First-principles data

formula  system  functional  remark  result
bare Co(0001) substrate  ordered monolayer of the amine C4H11N (R-NH2 → RNH2*, R = butyl)  r²SCAN+rVV10 on rev-vdW-DF2 geometries  this kind of calculation missed its lab check  packing density with the lowest energy per molecule (out of 3.81, 4.76 and 5.44) 3.81 molecules/nm²
bare monoclinic HfO2(-111)  ordered monolayer of the thiol C2H6S (R-SH → RS* + H*, R = ethyl, H* on a surface anion)  r²SCAN+rVV10 on rev-vdW-DF2 geometries  this kind of calculation missed its lab check; at one density or more, protons moved, so the layer isn't quite the equation's product  packing density with the lowest energy per molecule (out of 2.29 and 4.58) 2.29 molecules/nm²
bare Cu(111) substrate  ordered monolayer of the phosphonic acid C18H39O3P (R-PO(OH)2 → RPO3H* + ½ H2, R = octadecyl)  r²SCAN+rVV10 on rev-vdW-DF2 geometries  this kind of calculation missed its lab check  packing density with the lowest energy per molecule (out of 3.64, 4.55 and 5.21) 5.21 molecules/nm²
clean Cu2O(111) surface  ordered monolayer of the phosphonic acid C11H23O3P (R-PO(OH)2 → RPO3H* + H*, R = undec-10-enyl, H* on a surface anion)  BEEF-vdW on rev-vdW-DF2 geometries  this kind of calculation missed its lab check; a non-stoichiometric surface may be more stable; at one density or more, not every molecule is bonded to the surface; at one density or more, protons moved, so the layer isn't quite the equation's product; at one density or more, includes a rearrangement of the surface  packing density with the lowest energy per molecule (out of 3.23 and 4.84) 3.23 molecules/nm²
TiO2 (anatase, (101) surface, no adsorbates)  ordered monolayer of the carboxylic acid C13H10O2 (R-COOH → RCOO* + H*, R = biphenyl-4-yl, H* on a surface anion)  rev-vdW-DF2  this kind of calculation missed its lab check; at one density or more, protons moved, so the layer isn't quite the equation's product  packing density with the lowest energy per molecule (out of 2.58, 3.45 and 5.17) 3.45 molecules/nm²
bare Mo(110) substrate  ordered monolayer of the carboxylic acid C13H10O2 (R-COOH → RCOO* + ½ H2, R = biphenyl-4-yl)  rev-vdW-DF2  this kind of calculation missed its lab check; at one density or more, a carboxylate has bent over, and binds through its carbon too  packing density with the lowest energy per molecule (out of 3.58, 4.09 and 4.77) 3.58 molecules/nm²
bare W(110) substrate  ordered monolayer of the carboxylic acid C13H10O2 (R-COOH → RCOO* + ½ H2, R = biphenyl-4-yl)  r²SCAN+rVV10 on rev-vdW-DF2 geometries  this kind of calculation missed its lab check; at one density or more, a carboxylate has bent over, and binds through its carbon too  packing density with the lowest energy per molecule (out of 3.54, 4.04 and 4.72) 4.72 molecules/nm²
hydroxyl-covered (0001) plane of α-phase Al2O3 with 15.3 × 10¹⁴ bridging OH groups per cm²  ordered monolayer of the silanetriol C18H40O3Si (O-H* + R-Si(OH)3 → O-Si(OH)2R* + H2O, R = octadecyl)  r²SCAN+rVV10 on rev-vdW-DF2 geometries  this kind of calculation missed its lab check; the silanes aren't cross-linked  packing density with the lowest energy per molecule (out of 3.41 and 5.11) 3.41 molecules/nm²
bare wurtzite ZnO(10-10)  ordered monolayer of the phosphonic acid C12H27O3P (R-PO(OH)2 → RPO3H* + H*, R = dodecyl, H* on a surface anion)  optB88-vdW on rev-vdW-DF2 geometries  this kind of calculation missed its lab check; at one density or more, a proton has passed between the heads, so the equation gives their average form; at one density or more, protons moved, so the layer isn't quite the equation's product  packing density with the lowest energy per molecule (out of 2.39, 2.98 and 3.98) 2.39 molecules/nm²
bare monoclinic ZrO2(-111) substrate  ordered monolayer of the phosphonic acid C10H6F17O3P (R-PO(OH)2 → RPO3H* + H*, R = 1H,1H,2H,2H-perfluorodecyl, H* on a surface anion)  optB88-vdW on rev-vdW-DF2 geometries  this kind of calculation missed its lab check; at one density or more, protons moved, so the layer isn't quite the equation's product  packing density with the lowest energy per molecule (out of 2.25 and 3.38) 2.25 molecules/nm²
bare Ru(0001) substrate  ordered monolayer of the thiol C6H6S (R-SH → RS* + ½ H2, R = phenyl)  optB88-vdW on rev-vdW-DF2 geometries  this kind of calculation missed its lab check  packing density with the lowest energy per molecule (out of 3.17, 3.97 and 4.54) 3.17 molecules/nm²
bare Ir(111)  ordered monolayer of the carboxylic acid C19H38O2 (R-COOH → RCOO* + ½ H2, R = octadecyl)  optB88-vdW on rev-vdW-DF2 geometries  this kind of calculation missed its lab check  packing density with the lowest energy per molecule (out of 3.93, 4.49 and 5.24) 4.49 molecules/nm²